PBEsol gives CuCrTiTe4 (space group Ima2) a density of states within about 0.4 eV of the Fermi level of 0.407 states/eV per atom, a spin polarisation near the Fermi level of 17.62 % and a largest spin moment on one atom of 2.695 μB.
LDA gives orthorhombic Si8 Ta1 Ti7 (space group Pmmm) a volume of 14.0 Å³ per atom.
r²SCAN+rVV10 gives Bi2RuFeO6 (space group R3) a density of states within about 0.2 eV of the Fermi level of 0.590 states/eV per atom, a spin polarisation near the Fermi level of 1.63 % and a largest spin moment on one atom of 3.925 μB.
PBE gives BaPbPI (space group Pmm2) a lattice constant a of 4.392 Å, a lattice constant b of 5.250 Å, a lattice constant c of 8.490 Å, a density of 4.262 g/cm³, a mean distance to the nearest neighbour of 2.994 Å and a shortest distance from P to its first shell of neighbours of 2.752 Å.